First-principles data

α-NaN3; rSCAN (remark: doubtful: it includes the strain energy of another functional's geometry); energy relative to the R-3m structure: -1.84 meV/atom